Calculated properties

r²SCAN predicts that Li<sub>3</sub>NbS<sub>4</sub> [P-43m] (remark: without LO-TO splitting) has a top zone-centre optical mode of 485 1/cm.

r²SCAN gives CaCdSi<sub>2</sub>O<sub>6</sub> [C2/c] a highest hole effective mass in any crystal direction of 5.08 m₀, an energy separation between the highest and second-highest valence bands at the VBM k-point of 0.32 eV, a smallest vertical gap to the next band up among states near the conduction band edge of 2.65 eV, a minimum VB1–VB2 splitting over states near the VBM of 0.08 eV, an energy of the lowest opposite-spin conduction state above the conduction band minimum of 0.00 eV and a magnitude of the exchange splitting of the valence band edge of 0.00 eV.

linear response in PBEsol predicts that SrAu<sub>4</sub>Cd<sub>2</sub> [I4/mmm] has an EPC constant λ of 0.30.

r²SCAN+U predicts that Li<sub>9</sub>Cr<sub>2</sub>F<sub>15</sub> [P-3] (remark: the magnetic order is undecided) has a largest local moment of 2.41 Bohr magnetons, a J<sub>s</sub> of 0.29 T and a min(E<sub>non</sub>-FM) − E<sub>FM</sub> of 0.0 meV per magnetic atom.